Computed values

r2SCAN gives a Zn atom (bonded to 5 O; 3.31 Å from the defect) at an O vacancy (charge +2; the missing O was bonded to 1 In, 1 Ga and 1 Zn; nearest metals Zn at 2.0 Å, Ga at 2.3 Å, In at 2.5 Å, Ga at 3.1 Å and Ga at 3.3 Å) in amorphous form of InGaZnO4 (remark: such values missed their lab check; a learned potential made the glass) a QCC C_Q for Zn-67 of -21.5 MHz and an electric field gradient asymmetry parameter of 0.27.

r2SCAN predicts that a Zn atom (neighbours O at 1.93, 1.94 and 2.04 Å; H at 1.64 Å; nearest metal In at 2.75 Å; 1.64 Å from the defect) at an O vacancy holding one H (charge -1; as H on metal; the missing O was bonded to 3 In and 1 Zn; nearest metals In at 1.9 Å, Zn at 2.3 Å, In at 2.3 Å, In at 2.5 Å and In at 3.7 Å) in amorphous indium gallium zinc oxide with an atomic ratio of In:Ga:Zn = 5:1:3 (remark: such values missed their lab check; a learned potential made the glass; it may ionize in a larger cell; metals trap two of the electrons, and in HSE06 such forms are almost never as stable as charge +1) has a QCC C_Q for Zn-67 of 15.6 MHz and an electric field gradient asymmetry parameter of 0.39.

HSE06 on r2SCAN geometries predicts that a Zn atom (neighbours O at 1.98, 2.00 and 2.05 Å; H at 1.62 Å; nearest metal Zn at 3.00 Å; 1.62 Å from the defect) at an O vacancy holding one H (charge -1; as H on metal; the missing O was bonded to 1 Ga and 2 Zn; nearest metals Ga at 1.5 Å, Zn at 1.7 Å, Zn at 1.8 Å, Zn at 2.7 Å and Ga at 3.3 Å) in amorphous indium gallium zinc oxide with an atomic ratio of In:Ga:Zn = 1:3:6 (remark: such values missed their lab check; a learned potential made the glass; metals trap two of the electrons, and in HSE06 such forms are almost never as stable as charge +1) has a QCC C_Q for Zn-67 of 18.3 MHz and an electric field gradient asymmetry parameter of 0.44.

LAK on r2SCAN geometries predicts that a Zn atom (neighbours O at 1.92, 1.97 and 2.04 Å; H at 1.74 Å; nearest metal Zn at 3.02 Å; 1.74 Å from the defect) at an O vacancy holding one H (charge -1; as H on metal; the missing O was bonded to 2 In and 2 Zn; nearest metals Zn at 1.8 Å, Zn at 1.9 Å, In at 2.1 Å, In at 2.5 Å and Zn at 3.6 Å) in amorphous In-Ga-Zn oxide (In:Ga:Zn = 4:2:3) (remark: such values missed their lab check; a learned potential made the glass; it may ionize in a larger cell; metals trap two of the electrons, and in HSE06 such forms are almost never as stable as charge +1; the sign means little, as η is near 1) has a QCC C_Q for Zn-67 of -15.1 MHz and an electric field gradient asymmetry parameter of 0.95.

r2SCAN predicts that a Zn atom (bonded to 4 O; 3.07 Å from the defect) at interstitial H (charge -1; as a hydroxyl; nearest metals Ga at 2.5 Å, Ga at 2.6 Å, In at 2.8 Å, Ga at 3.1 Å and Ga at 3.1 Å) in amorphous indium gallium zinc oxide with an atomic ratio of In:Ga:Zn = 2:1:1 (remark: such values missed their lab check; a learned potential made the glass; it may ionize in a larger cell; metals trap two of the electrons, and in HSE06 such forms are almost never as stable as charge +1; includes a lasting rearrangement of the glass) has a QCC C_Q for Zn-67 of 19.7 MHz and an electric field gradient asymmetry parameter of 0.65.

LAK on r2SCAN geometries gives a Zn atom (bonded to 4 O; 3.05 Å from the defect) at interstitial H (charge -1; as H on metal; nearest metals Zn at 1.8 Å, In at 1.8 Å, Ga at 2.6 Å, Zn at 2.9 Å and Zn at 3.0 Å) in amorphous indium gallium zinc oxide with an atomic ratio of In:Ga:Zn = 1:3:2 (remark: such values missed their lab check; a learned potential made the glass; usually not the lowest form at this charge) a QCC C_Q for Zn-67 of 31.7 MHz.

r2SCAN gives a Zn atom (bonded to 4 O; 3.68 Å from the defect) at interstitial H (charge -1; as H on metal; nearest metals Zn at 1.7 Å, Zn at 1.7 Å, In at 3.0 Å, In at 3.2 Å and Ga at 3.3 Å) in amorphous indium gallium zinc oxide with an atomic ratio of In:Ga:Zn = 3:1:2 (remark: such values missed their lab check; a learned potential made the glass; the structure isn't a minimum in HSE06; usually not the lowest form at this charge; includes a lasting rearrangement of the glass) a QCC C_Q for Zn-67 of -13.6 MHz and an electric field gradient asymmetry parameter of 0.30.

r2SCAN predicts that a Zn atom (bonded to 4 O at 1.91 to 2.08 Å) (the 3rd highest in coupling of 3 such) in amorphous indium gallium zinc oxide with an atomic ratio of In:Ga:Zn = 2:2:1 (non-defective cell, melt-quench realization 1) (remark: such values missed their lab check; a learned potential made the glass) has a QCC C_Q for Zn-67 of -23.0 MHz and an electric field gradient asymmetry parameter of 0.35.